Simulation summary

formula & symmetry & system & method & remark & result \\
\hline
Al$_{2}$InN$_{4}$Y & P3m1, #156 & - & LDA (VWN) & - & computed smallest valence-to-conduction band gap at the same k-point 1.353 eV \\
CaOSZn & P6$_{3}$mc, #186 & - & DFT (PBEsol) & - & VRH shear modulus G 35.83 GPa; VRH-averaged elastic modulus E 93.15 GPa; second-order elastic constant C$_{11}$ 136.8 GPa; second-order elastic constant C$_{12}$ 58.97 GPa; second-order elastic constant C$_{13}$ 51.59 GPa \\
Ag$_{3}$Mo$_{4}$ & Fmmm, #69 & - & vdW-DF2 & doubtful: it includes the strain energy of another functional's geometry & heat of formation 0.55 eV atom⁻¹ \\
BiGaPt$_{2}$Zr$_{2}$ & I-42d, #122 & under biaxial strain of -1% in the (110) plane & HSE06 hybrid DFT & - & computed smallest valence-to-conduction band gap at the same k-point 1.232 eV; reciprocal of the direction-averaged inverse hole effective mass 0.447 m_0; elastic strain energy 3.356 meV per atom; mean in-plane normal stress in the tension-positive convention -2.591 GPa \\
Mn8Sn & I4/mmm & - & DFT (PBEsol) & - & minimum optical phonon frequency ω$_{min}$ at the Γ point (imaginary modes negative) 102.2 cm⁻¹ \\
Fe$_{2}$MnNi$_{5}$Pt$_{2}$ & P4/mmm, #123 & uniaxially strained by +1% along [100], zero transverse strain & DFT (PBEsol) & - & ⟨d$_{NN}$⟩ 2.511 Å; minimum distance from Fe to its nearest neighbors 2.478 Å; maximum distance from Fe to its first-shell neighbors 2.625 Å \\
Ag$_{4}$CaMg$_{2}$ & I4/mmm, #139 & - & SevenNet-0 (machine-learned potential) & - & volume 21.1 Å3/atom \\
Ca$_{4}$O$_{10}$Sn$_{3}$ & I4/mmm, #139 & - & r2SCAN meta-GGA & - & computed band gap 2.91 eV \\
CoRuSi$_{3}$W & Pmm2, #25 & - & r2SCAN meta-GGA & - & heat of formation -0.23 eV atom⁻¹ \\
C$_{3}$H$_{6}$N$_{6}$O$_{5}$ & P2$_{1}$/c, #14 & at 3 GPa & r2SCAN+D3(BJ) & - & computed smallest valence-to-conduction band gap at the same k-point 2.107 eV \\
CoNiSn$_{4}$ & I422, #97 & - & PET-OMat-S (machine-learned potential) & - & minimum optical phonon frequency ω$_{min}$ at the Γ point (imaginary modes negative) 93.25 cm⁻¹ \\
MnFeCo2Pt6 & P21/m & - & SevenNet-l3i5 (machine-learned potential) & not the ground state & volume 14.2 Å3/atom \\